Calculated properties

formula; case; method; remark; result
interstitial Mg in amorphous W4N; relaxed from the largest voids, mean over sites; PBEsol on r²SCAN geometries; "the same calculation in r2SCAN missed its lab check; a learned potential made the glass; other atoms move most in some hops; the glass settled further at some sites; single hops understate the barrier to diffusion"; "lowest single-hop migration barrier 1.23 eV; insertion energy at the transition state of the easiest hop, with respect to bulk Mg 2.51 eV"
interstitial Ni in amorphous Ni50Ta50; relaxed from the largest voids, mean over sites; PBEsol on r²SCAN geometries; "the same calculation in r2SCAN missed its lab check; a learned potential made the glass; other atoms move most in some hops; single hops understate the barrier to diffusion"; lowest single-hop migration barrier 1.36 eV
interstitial Re in amorphous NbN; relaxed from the largest voids, mean over sites; RPBE on r²SCAN geometries; "the same calculation in r2SCAN missed its lab check; a learned potential made the glass; other atoms move most in some hops; the glass settled further at some sites; some hops end in hardly any well; single hops understate the barrier to diffusion"; "lowest single-hop migration barrier 1.77 eV; insertion energy at the transition state of the easiest hop, with respect to bulk Re 3.30 eV"
interstitial Sn in amorphous Mo2C; relaxed from the largest voids, mean over sites; PBEsol on r²SCAN geometries; "the same calculation in r2SCAN missed its lab check; a learned potential made the glass; single hops understate the barrier to diffusion"; "lowest single-hop migration barrier 1.98 eV; insertion energy at the transition state of the easiest hop, with respect to bulk Sn 3.97 eV"